[r²SCAN+rVV10] TiSi2(010) [Cmcm]/AgScO2(01-12) junction (remark: this method failed a lab check: work of separation): work of separation = 1.67 J/m²
[r²SCAN+rVV10] Si3Ge(110) [diamond structure (100)]/SnO(001) junction: work of separation = 1.04 J/m², shortest distance across = 2.53 Å, interface dipole = 0.900 eV
[r²SCAN+rVV10] TlF(100)/Sb2Te3(0001) junction: work of separation = 0.287 J/m², shortest distance across = 3.78 Å, interface dipole = 0.00851 eV
[r²SCAN+rVV10] Ru(0001)/RbHoS2(0001) junction (remark: this method failed a lab check: work of separation): work of separation = 0.434 J/m²